Task: estimate the DFT-r2SCAN result for tetragonal (P42/nmc) HfO2 with Y on 12.5% of the cation sites and F on 6.25% of the anion sites (stress-free, one quasi-random Hf28Y4O60F4 cell) (remark: the same calculation in r2SCAN+rVV10 missed its lab check; the tetragonal cell is distorted, and is tetragonal only on average).
Answer: energy relative to the polar Pca21 phase 35.6 meV per formula unit

Q: What does HSE06 on r2SCAN+rVV10 geometries give for m-Hf0.5Zr0.5O2 (space group P21/c) with substitutional Ga at 6.25% and Sc at 6.25% of cation sites plus charge-compensating vacancies at 3.12% of O sites (no applied stress, one SQS realization with cell contents Hf14Zr14Ga2Sc2O62) (remark: not checked against measurements; a more distorted form of the stress-free polar phase is lower)?
A: The energy relative to the polar Pca21 phase is -57.9 meV per formula unit.

Task: estimate the DFT-r2SCAN result for t-phase Hf0.5Zr0.5O2 (space group P42/nmc) with 6.25 cation% Ti (no applied stress, one SQS realization with cell contents Hf15Zr15Ti2O64) (remark: the same calculation in r2SCAN+rVV10 missed its lab check; the tetragonal cell has distorted in this method).
Answer: energy relative to the polar Pca21 phase 39.3 meV per formula unit

Q: What does DFT-PBEsol give for monoclinic (P21/c) Hf0.5Zr0.5O2 with Si on 6.25% of the cation sites and uncompensated vacancies on 3.12% of the O sites (stress-free, one quasi-random Hf15Zr15Si2O62 cell) (remark: not checked against measurements; the polar phase is strongly distorted)?
A: The energy relative to the polar Pca21 phase is -39.6 meV per formula unit.

Task: estimate the DFT-PBEsol result for t-phase Hf0.5Zr0.5O2 (space group P42/nmc) with 18.8 cation% Sn (no applied stress, one SQS realization with cell contents Hf13Zr13Sn6O64) (remark: the same calculation in r2SCAN+rVV10 missed its lab check).
Answer: energy relative to the polar Pca21 phase 34.7 meV per formula unit

Task: estimate the r2SCAN+rVV10 result for t-phase ZrO2 (P42/nmc) with 12.5% Ga (cation-site basis) and 3.12% compensating O vacancies (O-site basis) (no applied stress, one SQS realization with cell contents Zr28Ga4O62) (remark: this method missed its lab check; the polar phase is strongly distorted; the tetragonal cell is distorted, and is tetragonal only on average).
Answer: energy relative to the polar Pca21 phase -38.5 meV per formula unit

Q: What does DFT (LDA) give for P42/nmc-phase ZrO2 with 6.25% Gd and 3.12% Ge cation substitution, compensated by vacancies on 1.56% of the O sites (no applied stress, one SQS realization with cell contents Zr29Gd2GeO63) (remark: the same calculation in r2SCAN+rVV10 missed its lab check)?
A: The energy relative to the polar Pca21 phase is -46.6 meV per formula unit.

Q: What does DFT-PBEsol give for tellurium-doped Hf0.5Zr0.5O2, monoclinic P21/c polymorph, 6.25% cation-site doping (no applied stress, one SQS realization with cell contents Hf15Zr15Te2O64) (remark: not checked against measurements)?
A: The energy relative to the polar Pca21 phase is -56.7 meV per formula unit.

Q: What does DFT-PBEsol give for non-polar orthorhombic (Pbcn) HfO2 with Sc on 6.25% of the cation sites, compensating vacancies on 1.56% of the O sites and uncompensated vacancies on 3.12% of the O sites (no applied stress, one SQS realization with cell contents Hf30Sc2O61) (remark: not checked against measurements)?
A: The energy relative to the polar Pca21 phase is 93.4 meV per formula unit.

Task: estimate the DFT-PBEsol result for P42/nmc-phase HfO2 with 12.5% La and 6.25% Ge cation substitution, compensated by vacancies on 3.12% of the O sites (no applied stress, one SQS realization with cell contents Hf26La4Ge2O62) (remark: the same calculation in r2SCAN+rVV10 missed its lab check; the polar phase is strongly distorted; the tetragonal cell is distorted, and is tetragonal only on average).
Answer: energy relative to the polar Pca21 phase -44.3 meV per formula unit

Q: What does DFT-PBEsol give for HfO2 + 6.25 at.% Y (cation basis), orthorhombic Pbca, antipolar, with 1.56% of O sites empty to balance the dopant charge (no applied stress, one SQS realization with cell contents Hf30Y2O63) (remark: not checked against measurements)?
A: The energy relative to the polar Pca21 phase is -10.2 meV per formula unit.

Q: What does DFT-r2SCAN give for antipolar orthorhombic (Pbca) ZrO2 with Ce on 12.5% of the cation sites, with the dopants filling adjacent cation planes in turn, normal to the polar phase's c axis (no external stress, supercell composition Zr28Ce4O64) (remark: not checked against measurements)?
A: The energy relative to the polar Pca21 phase is -5.9 meV per formula unit.

Q: What does HSE06 on r2SCAN+rVV10 geometries give for monoclinic P21/c ZrO2 with Ce replacing 6.25% of the cations, the Ce filling neighbouring cation planes one after another, normal to the polar phase's c axis (no external stress, supercell composition Zr30Ce2O64) (remark: not checked against measurements)?
A: The energy relative to the polar Pca21 phase is -47.8 meV per formula unit.

Q: What does DFT-r2SCAN give for cation-anion co-doped m-HfO2 (P21/c), Al on 12.5% of cation sites, F on 6.25% of anion sites (no applied stress, one SQS realization with cell contents Hf28Al4O60F4) (remark: not checked against measurements; a more distorted form of the stress-free polar phase is lower)?
A: The energy relative to the polar Pca21 phase is -70.7 meV per formula unit.

Q: What does DFT-r2SCAN give for antipolar orthorhombic (Pbca) ZrO2 with In on 12.5% of the cation sites and Ta on 12.5% of the cation sites (stress-free, one quasi-random Zr24In4Ta4O64 cell) (remark: not checked against measurements)?
A: The energy relative to the polar Pca21 phase is -8.0 meV per formula unit.

Task: estimate the DFT-r2SCAN result for tetragonal (P42/nmc) HfO2 with Y on 6.25% of the cation sites, Ce on 3.12% of the cation sites and compensating vacancies on 1.56% of the O sites (stress-free, one quasi-random Hf29Y2CeO63 cell) (remark: the same calculation in r2SCAN+rVV10 missed its lab check; the tetragonal cell has distorted in this method).
Answer: energy relative to the polar Pca21 phase 36.4 meV per formula unit

Task: estimate the DFT-PBEsol result for P42/nmc-phase ZrO2 with 6.25% La and 3.12% Si cation substitution, compensated by vacancies on 1.56% of the O sites (no applied stress, one SQS realization with cell contents Zr29La2SiO63) (remark: the same calculation in r2SCAN+rVV10 missed its lab check).
Answer: energy relative to the polar Pca21 phase -39.7 meV per formula unit

Q: What does r2SCAN+rVV10 give for t-phase Hf0.5Zr0.5O2 (P42/nmc) with 12.5% Al (cation-site basis) and 3.12% compensating O vacancies (O-site basis) (no applied stress, one SQS realization with cell contents Hf14Zr14Al4O62) (remark: this method missed its lab check; the polar phase is strongly distorted; a more distorted form of the stress-free polar phase is lower; the tetragonal cell is distorted, and is tetragonal only on average)?
A: The energy relative to the polar Pca21 phase is -59.7 meV per formula unit.

Task: estimate the DFT-r2SCAN result for t-phase HfO2 (P42/nmc) with 18.8% Er (cation-site basis) and 4.69% compensating O vacancies (O-site basis) (no applied stress, one SQS realization with cell contents Hf26Er6O61) (remark: the same calculation in r2SCAN+rVV10 missed its lab check; the polar phase is strongly distorted; the tetragonal cell is distorted, and is tetragonal only on average; nearer to cubic than to tetragonal).
Answer: energy relative to the polar Pca21 phase -44.8 meV per formula unit

Task: estimate the DFT-r2SCAN result for HfO2 + 3.12 at.% Ba (cation basis), orthorhombic Pbca, antipolar, with 1.56% of O sites empty to balance the dopant charge (no applied stress, one SQS realization with cell contents Hf31BaO63) (remark: not checked against measurements).
Answer: energy relative to the polar Pca21 phase -17.4 meV per formula unit

Task: estimate the DFT-r2SCAN result for the antipolar Pbca polymorph of HfO2 co-substituted with lanthanum (3.12% of metal sites) and gadolinium (3.12% of metal sites) and compensated by oxygen vacancies (1.56% of oxygen sites) (no applied stress, one SQS realization with cell contents Hf30LaGdO63) (remark: not checked against measurements).
Answer: energy relative to the polar Pca21 phase -14.4 meV per formula unit

Q: What does DFT-r2SCAN give for tetragonal (P42/nmc) Hf0.5Zr0.5O2 with Gd on 6.25% of the cation sites, Si on 3.12% of the cation sites and compensating vacancies on 1.56% of the O sites (stress-free, one quasi-random Zr15Hf14Gd2SiO63 cell) (remark: the same calculation in r2SCAN+rVV10 missed its lab check; the tetragonal cell has distorted in this method)?
A: The energy relative to the polar Pca21 phase is -14.3 meV per formula unit.

Q: What does DFT-r2SCAN give for the antipolar Pbca phase of ZrO2 with Lu and Ta substituted on 6.25% and 6.25% of the cation sites, respectively (no applied stress, one SQS realization with cell contents Zr28Lu2Ta2O64) (remark: not checked against measurements)?
A: The energy relative to the polar Pca21 phase is -10.3 meV per formula unit.

Task: estimate the HSE06 on r2SCAN+rVV10 geometries result for the antipolar Pbca polymorph of Hf0.5Zr0.5O2 co-substituted with aluminum (6.25% of metal sites) and cerium (3.12% of metal sites) and compensated by oxygen vacancies (1.56% of oxygen sites) (no applied stress, one SQS realization with cell contents Zr15Hf14Al2CeO63) (remark: not checked against measurements).
Answer: energy relative to the polar Pca21 phase -1.2 meV per formula unit